Relaxed structures from a DFT study of interstitial Cu at the In core of the 30° Shockley partial in InP (F-43m)

They can include metastable forms and reference structures, such as a clean host or a free molecule. Learned potentials proposed many of the starting structures, and made any amorphous part.

The defect in the dipole's cell (CuIn288P288, charge +3), relaxed in r2SCAN:
577
Lattice="22.3452 -20.4671 0.9988 21.172 20.4671 -0.9253 0 0 16.707" pbc="T T T"
P 13.008 9.784 -0.4
P 27.514 9.782 -0.253
In 15.438 10.618 -0.279
In 29.907 10.649 -0.345
P 15.471 13.19 -0.261
P 17.897 6.385 -0.226
P 25.143 6.375 -0.189
In 20.313 7.224 -0.188
In 27.54 7.234 -0.242
P 20.287 9.78 -0.209
In 22.699 10.628 -0.202
P 22.701 13.184 -0.169
In 17.9 14.033 -0.182
In 25.107 14.036 -0.201
P 22.81 2.965 -0.1
In 25.205 3.824 -0.118
P 17.967 16.596 -0.096
P 25.131 16.59 -0.122
In 20.397 17.468 -0.071
In 15.862 0.441 0.038
In 22.945 0.415 0.033
P 13.524 -0.478 0.141
In 20.701 -2.983 0.174
In 27.965 -2.995 0.248
In 13.55 -3.032 0.292
P 30.535 -7.223 0.404
P 32.977 -3.685 0.401
In 11.177 -6.56 0.481
In 32.964 -6.361 0.512
P 11.227 -4.047 0.492
P 8.739 -7.281 0.616
In 6.348 -3.005 0.734
In 35.577 -3.031 0.83
P 6.389 -0.443 0.866
In 4.056 0.468 0.983
Cu 33.407 -1.386 1.083
P 42.923 -0.437 1.077
In 40.532 0.432 1.133
P 35.538 -0.419 1.196
P 4.406 3.001 1.239
In 6.86 3.828 1.303
P 6.92 6.386 1.421
In 35.942 3.929 1.503
P 9.973 -0.635 1.63
P 35.978 6.464 1.55
In 9.359 7.193 1.62
P 11.892 2.92 1.718
P 33.517 3.219 1.692
In 31.133 7.317 1.718
P 31.131 9.852 1.733
In 11.794 10.648 1.67
In 14.303 3.821 1.846
P 14.245 6.379 1.766
P 28.762 6.393 1.839
P 16.656 9.781 1.819
In 26.31 10.632 1.843
In 28.808 3.842 1.918
P 21.526 6.376 1.908
In 16.669 7.221 1.851
In 23.933 7.226 1.9
P 23.905 9.78 1.884
In 19.077 10.625 1.877
P 19.096 13.186 1.909
P 26.306 13.185 1.874
In 21.512 14.042 1.928
P 31.325 -0.514 1.978
P 19.186 2.975 1.959
P 26.424 2.97 1.974
In 21.594 3.822 1.979
P 21.568 16.601 2.014
In 23.982 17.468 1.991
P 24.172 -0.446 2.129
In 12.244 0.409 2.143
In 19.354 0.427 2.141
In 26.555 0.421 2.11
In 21.938 -16.618 2.237
P 16.954 -0.424 2.188
P 19.52 -17.483 2.28
P 22.002 -14.063 2.328
In 24.421 -13.216 2.338
In 21.994 -6.393 2.343
P 21.925 -3.839 2.269
In 17.104 -2.976 2.3
In 24.331 -2.997 2.283
In 17.215 -13.171 2.389
P 24.439 -10.658 2.372
P 17.205 -10.625 2.421
In 19.616 -9.785 2.373
In 26.86 -9.825 2.421
P 26.844 -7.264 2.392
P 19.584 -7.233 2.358
In 14.755 -6.394 2.446
P 29.18 -3.875 2.375
P 14.711 -3.841 2.407
In 29.262 -6.441 2.477
In 9.962 -3.099 2.474
In 31.583 -3.08 2.498
In 33.486 0.85 2.513
P 31.726 -10.693 2.567
In 12.376 -9.8 2.565
P 12.358 -7.257 2.607
P 34.17 -7.227 2.623
In 7.533 -6.432 2.713
In 36.615 -6.443 2.829
P 7.559 -3.883 2.772
In 7.819 0.428 2.799
P 36.694 -3.874 2.942
In 39.137 -3.012 3.006
P 2.963 -0.439 3.087
In 0.578 0.436 3.134
P 39.314 -0.453 3.196
In 36.932 0.399 3.316
P 8.133 2.927 3.376
P 37.087 2.97 3.551
In 10.592 3.717 3.746
P 10.583 6.303 3.73
In 34.782 7.298 3.658
In 32.369 4.044 3.837
P 32.348 6.554 3.809
In 12.999 7.2 3.837
P 13.007 9.778 3.777
In 29.921 10.673 3.835
In 27.55 7.246 3.929
P 27.526 9.796 3.922
In 15.436 10.612 3.902
P 15.469 13.178 3.926
P 15.527 2.97 3.972
P 30.057 2.959 3.972
In 17.952 3.816 4.03
P 17.889 6.373 3.953
P 25.153 6.381 3.987
In 20.306 7.221 3.989
P 20.287 9.78 3.968
In 22.7 10.634 3.974
P 22.716 13.193 4.008
In 17.893 14.028 4
In 25.125 14.054 3.975
P 22.819 2.97 4.075
In 25.213 3.829 4.054
P 17.959 16.59 4.096
P 25.188 16.615 4.054
In 20.381 17.46 4.113
P 27.773 -0.457 4.209
P 20.59 -0.436 4.219
In 15.664 0.426 4.238
In 22.979 0.421 4.212
In 30.161 0.386 4.156
P 23.127 -17.477 4.321
In 25.552 -16.616 4.333
In 18.323 -16.617 4.378
P 25.625 -14.06 4.43
In 20.803 -13.204 4.423
P 23.206 -7.245 4.439
In 18.381 -6.387 4.449
P 25.555 -3.853 4.39
P 18.32 -3.835 4.382
In 20.719 -2.987 4.353
In 27.961 -3.005 4.449
P 13.224 -0.433 4.368
P 18.389 -14.06 4.462
In 28.052 -13.221 4.502
P 28.086 -10.657 4.521
P 20.812 -10.647 4.459
In 16.009 -9.782 4.522
In 23.228 -9.803 4.457
P 15.978 -7.237 4.517
In 25.622 -6.412 4.471
In 13.477 -2.981 4.474
P 13.607 -10.636 4.618
In 30.514 -9.823 4.639
P 30.527 -7.244 4.581
P 32.985 -3.773 4.589
In 32.946 -6.367 4.69
In 11.114 -6.347 4.668
P 11.058 -3.76 4.686
P 8.733 -7.247 4.795
In 6.434 -2.999 4.903
In 35.449 -2.996 5.008
P 6.726 -0.439 4.992
In 4.281 0.426 5.128
P 42.875 -0.446 5.264
In 40.498 0.434 5.319
In 33.596 0.686 5.297
P 35.824 -0.482 5.448
P 4.44 2.979 5.405
In 6.882 3.809 5.46
P 6.93 6.372 5.585
In 35.969 3.933 5.66
P 35.987 6.467 5.731
In 9.362 7.19 5.79
In 11.794 10.644 5.849
P 11.84 2.885 5.925
P 33.575 3.152 5.894
P 14.23 6.356 5.948
In 31.129 7.328 5.912
P 31.129 9.86 5.918
In 14.272 3.79 6.035
In 28.817 3.833 6.039
P 28.764 6.388 6.008
In 16.657 7.207 6.029
P 16.652 9.77 5.999
In 26.308 10.628 6.016
P 19.191 2.975 6.131
P 26.431 2.968 6.144
In 21.597 3.823 6.15
P 21.527 6.376 6.082
In 23.933 7.225 6.072
P 23.903 9.778 6.059
In 19.073 10.62 6.054
P 19.097 13.182 6.086
P 26.3 13.178 6.055
In 21.513 14.041 6.101
P 21.574 16.601 6.186
In 23.986 17.478 6.152
P 16.972 -0.433 6.286
P 24.184 -0.443 6.318
P 31.483 -0.401 6.256
In 19.365 0.427 6.277
In 26.573 0.42 6.291
In 21.931 -16.612 6.413
P 19.514 -17.48 6.45
P 22.001 -14.057 6.504
In 24.418 -13.201 6.515
P 24.444 -10.644 6.548
P 19.585 -7.23 6.543
In 21.996 -6.391 6.524
P 14.711 -3.85 6.534
P 21.927 -3.836 6.456
P 29.255 -3.83 6.545
In 17.102 -2.984 6.457
In 24.334 -2.996 6.465
In 17.223 -13.168 6.563
P 17.209 -10.622 6.606
In 19.619 -9.782 6.553
In 26.866 -9.808 6.6
P 26.862 -7.244 6.569
In 14.76 -6.401 6.603
In 29.282 -6.402 6.647
In 31.669 -2.946 6.605
In 12.103 0.402 6.563
P 31.727 -10.699 6.743
In 12.376 -9.804 6.697
P 12.361 -7.263 6.695
P 34.166 -7.242 6.795
In 7.527 -6.446 6.906
In 9.927 -3.098 6.915
In 36.603 -6.437 7.007
P 7.528 -3.901 6.994
P 36.664 -3.87 7.091
In 39.107 -3.013 7.187
P 2.987 -0.426 7.183
In 7.677 0.444 7.225
In 0.593 0.437 7.265
P 39.355 -0.459 7.425
In 37.009 0.469 7.503
P 8.088 2.962 7.577
P 9.929 -0.626 7.739
P 37.123 3.012 7.727
In 34.773 7.319 7.824
In 10.559 3.736 7.943
P 10.574 6.316 7.91
In 32.349 3.971 7.96
P 32.361 6.499 7.977
In 12.996 7.201 8.015
P 13.008 9.777 7.955
In 29.906 10.652 8.02
P 15.555 2.975 8.145
P 17.895 6.384 8.129
In 27.542 7.231 8.098
P 20.286 9.78 8.145
P 27.514 9.78 8.097
In 15.436 10.616 8.079
In 22.698 10.628 8.15
P 15.469 13.184 8.1
P 22.812 2.967 8.249
P 30.015 3.01 8.155
In 17.966 3.833 8.201
In 25.208 3.824 8.221
P 25.144 6.375 8.162
In 20.312 7.225 8.164
P 22.702 13.184 8.185
In 17.896 14.032 8.177
In 25.107 14.037 8.152
P 25.132 16.591 8.232
In 30.177 0.47 8.283
P 17.963 16.595 8.268
In 20.393 17.466 8.289
P 20.549 -0.43 8.399
P 27.814 -0.444 8.386
In 15.859 0.442 8.391
In 22.952 0.416 8.386
P 23.133 -17.476 8.489
In 25.561 -16.617 8.492
In 20.702 -2.981 8.529
P 13.521 -0.478 8.494
In 18.361 -16.6 8.559
P 25.629 -14.06 8.596
P 18.402 -14.048 8.64
In 20.814 -13.195 8.602
P 20.822 -10.641 8.637
In 23.236 -9.796 8.636
P 23.217 -7.239 8.616
In 18.368 -6.381 8.628
In 25.632 -6.4 8.645
P 18.297 -3.827 8.561
P 25.579 -3.84 8.563
In 13.549 -3.031 8.646
In 27.993 -2.998 8.603
In 28.059 -13.231 8.668
P 28.088 -10.663 8.694
In 15.994 -9.776 8.698
P 15.959 -7.226 8.697
P 32.971 -3.768 8.742
P 13.579 -10.605 8.794
In 30.513 -9.824 8.811
P 30.524 -7.242 8.754
In 11.177 -6.559 8.836
P 11.227 -4.047 8.847
In 32.942 -6.365 8.851
P 8.738 -7.278 8.975
In 6.348 -3.004 9.088
In 35.421 -3.024 9.161
P 6.387 -0.442 9.222
In 4.053 0.468 9.339
P 42.945 -0.441 9.449
P 35.714 -0.456 9.528
In 40.562 0.433 9.514
P 4.404 3.001 9.593
In 6.858 3.827 9.656
In 35.995 3.945 9.826
P 6.919 6.384 9.775
In 33.553 0.685 9.937
P 35.981 6.472 9.894
P 9.972 -0.635 9.982
In 9.358 7.191 9.974
In 11.793 10.646 10.024
P 11.892 2.92 10.072
P 33.573 3.163 10.055
P 14.244 6.38 10.123
In 31.141 7.304 10.076
P 31.134 9.84 10.093
In 14.302 3.822 10.201
In 28.787 3.863 10.23
P 28.76 6.407 10.189
In 16.669 7.219 10.207
In 23.931 7.227 10.248
P 16.657 9.779 10.175
P 23.904 9.78 10.236
In 19.077 10.624 10.232
In 26.308 10.631 10.192
P 26.306 13.184 10.226
P 19.184 2.974 10.31
P 26.418 2.97 10.32
In 21.592 3.823 10.326
P 21.524 6.376 10.259
P 19.098 13.184 10.264
In 21.514 14.04 10.282
In 23.984 17.468 10.346
P 31.391 -0.434 10.442
P 21.571 16.598 10.369
P 16.951 -0.425 10.54
P 24.188 -0.442 10.478
In 12.242 0.409 10.497
In 19.351 0.427 10.491
In 26.576 0.423 10.451
P 19.533 -17.478 10.636
In 21.949 -16.613 10.593
P 21.931 -3.835 10.621
In 24.339 -2.994 10.632
P 22.008 -14.058 10.683
In 17.224 -13.168 10.737
In 24.427 -13.209 10.692
P 24.447 -10.649 10.726
In 19.619 -9.782 10.725
P 19.587 -7.23 10.711
P 26.861 -7.246 10.745
In 21.998 -6.39 10.696
P 29.248 -3.834 10.722
In 17.102 -2.977 10.654
P 17.207 -10.623 10.773
In 26.868 -9.811 10.774
In 14.754 -6.396 10.799
In 29.28 -6.407 10.821
P 14.71 -3.843 10.761
In 9.962 -3.098 10.828
In 31.671 -2.995 10.778
P 31.725 -10.696 10.92
In 12.376 -9.804 10.917
P 12.358 -7.26 10.961
P 34.162 -7.237 10.965
In 7.532 -6.428 11.069
P 7.559 -3.88 11.127
In 36.598 -6.426 11.175
In 7.82 0.429 11.152
P 36.65 -3.85 11.259
In 39.1 -3.013 11.352
P 2.967 -0.44 11.449
In 0.584 0.437 11.505
P 39.297 -0.45 11.569
In 36.948 0.485 11.637
P 8.134 2.928 11.729
P 37.107 3.022 11.907
In 34.784 7.283 12.009
In 10.592 3.719 12.1
P 10.584 6.305 12.085
P 13.006 9.784 12.135
In 32.321 3.96 12.157
P 32.363 6.482 12.151
In 13 7.204 12.193
In 29.92 10.674 12.186
P 15.528 2.97 12.326
P 29.988 3.012 12.332
P 17.889 6.372 12.307
P 25.147 6.384 12.337
In 20.307 7.22 12.343
In 27.541 7.252 12.278
P 20.289 9.778 12.322
P 27.523 9.801 12.274
In 15.435 10.618 12.253
In 22.701 10.632 12.328
P 15.465 13.188 12.268
In 25.127 14.052 12.328
P 22.811 2.969 12.423
In 17.953 3.815 12.384
In 25.201 3.833 12.398
P 22.717 13.191 12.361
In 17.892 14.03 12.35
P 17.954 16.595 12.434
P 25.191 16.613 12.408
In 30.127 0.481 12.493
In 20.379 17.461 12.462
P 27.78 -0.451 12.566
P 20.586 -0.438 12.567
In 15.663 0.425 12.592
In 22.973 0.42 12.553
P 23.129 -17.475 12.681
In 18.358 -16.598 12.735
In 25.555 -16.614 12.689
P 18.319 -3.838 12.735
P 25.567 -3.845 12.739
In 20.718 -2.989 12.704
P 13.223 -0.433 12.722
P 25.626 -14.057 12.785
P 18.394 -14.046 12.818
In 20.811 -13.196 12.776
P 20.816 -10.64 12.813
In 23.233 -9.797 12.81
P 23.211 -7.239 12.792
In 18.379 -6.39 12.802
In 25.628 -6.405 12.821
In 13.476 -2.982 12.828
In 27.979 -3.004 12.777
In 28.053 -13.218 12.854
P 28.086 -10.654 12.874
In 16.005 -9.79 12.874
P 15.976 -7.243 12.87
P 30.522 -7.24 12.931
P 32.964 -3.772 12.926
P 13.602 -10.651 12.97
In 30.512 -9.82 12.987
In 32.94 -6.368 13.023
In 11.114 -6.349 13.022
P 11.058 -3.762 13.039
P 8.733 -7.247 13.148
In 6.435 -2.997 13.257
In 35.408 -3.007 13.333
P 6.731 -0.438 13.347
In 4.288 0.428 13.484
P 42.856 -0.443 13.625
P 35.68 -0.443 13.697
In 40.476 0.439 13.688
P 4.444 2.981 13.76
In 6.885 3.813 13.814
P 6.932 6.377 13.938
In 35.987 3.935 14.032
P 35.978 6.465 14.092
In 9.364 7.195 14.143
In 33.529 0.686 14.23
P 33.559 3.166 14.244
In 31.134 7.31 14.245
In 11.794 10.656 14.204
P 11.842 2.886 14.279
P 14.231 6.357 14.302
P 16.652 9.773 14.348
P 31.131 9.845 14.258
In 14.274 3.791 14.389
In 28.769 3.866 14.421
P 21.527 6.375 14.436
P 28.753 6.41 14.363
In 16.659 7.209 14.382
In 23.932 7.224 14.428
P 23.903 9.777 14.413
In 19.074 10.62 14.406
In 26.307 10.627 14.372
P 19.098 13.183 14.435
P 26.3 13.178 14.409
P 19.191 2.973 14.485
P 26.402 2.97 14.494
In 21.598 3.822 14.505
In 21.515 14.041 14.453
P 21.575 16.601 14.533
In 23.987 17.477 14.503
P 16.971 -0.435 14.638
P 31.356 -0.439 14.612
In 19.364 0.425 14.628
In 26.541 0.422 14.633
P 24.161 -0.448 14.662
P 19.512 -17.478 14.816
In 21.933 -16.611 14.774
P 21.925 -3.84 14.806
In 17.102 -2.986 14.81
In 24.331 -2.998 14.812
P 21.999 -14.056 14.86
In 17.22 -13.171 14.922
In 24.418 -13.202 14.87
P 24.443 -10.645 14.902
In 19.616 -9.785 14.907
P 19.582 -7.233 14.896
P 26.859 -7.247 14.923
In 21.993 -6.394 14.876
P 14.71 -3.853 14.887
P 29.227 -3.838 14.9
In 31.64 -2.997 14.948
In 12.105 0.402 14.918
P 17.204 -10.626 14.96
In 12.376 -9.811 15.05
In 26.866 -9.81 14.954
P 12.36 -7.268 15.047
In 14.759 -6.404 14.956
In 29.278 -6.409 15
P 31.728 -10.691 15.094
P 34.164 -7.217 15.144
In 7.527 -6.445 15.258
P 7.528 -3.901 15.348
In 9.928 -3.098 15.268
In 36.608 -6.432 15.351
P 36.672 -3.854 15.405
In 39.122 -3.007 15.528
P 2.988 -0.427 15.534
In 0.594 0.437 15.615
In 7.681 0.446 15.579
P 39.259 -0.446 15.765
In 36.881 0.447 15.863
P 8.091 2.964 15.931
P 9.932 -0.626 16.093
P 37.091 2.993 16.104
In 34.766 7.313 16.194
In 10.562 3.738 16.296
In 32.301 3.978 16.338
P 10.575 6.319 16.263
P 32.348 6.503 16.32
In 12.997 7.205 16.368
P 15.557 2.974 16.499
P 29.977 3.006 16.503
In 17.969 3.833 16.556
P 27.748 -0.449 16.731
In 30.099 0.469 16.657
P 23.136 -17.476 16.845
In 25.564 -16.615 16.847
P 20.544 -0.432 16.752
In 18.335 -16.611 16.919
P 25.632 -14.058 16.95
P 25.561 -3.85 16.917
P 18.296 -3.829 16.914
P 18.39 -14.057 16.998
In 20.804 -13.203 16.956
In 28.063 -13.227 17.021
P 28.094 -10.657 17.048
P 20.815 -10.647 16.99
In 23.23 -9.803 16.989
P 23.209 -7.246 16.969
In 18.366 -6.383 16.981
In 25.624 -6.409 16.998
P 13.576 -10.609 17.149
In 15.99 -9.779 17.054
P 15.957 -7.228 17.051
In 30.521 -9.814 17.165
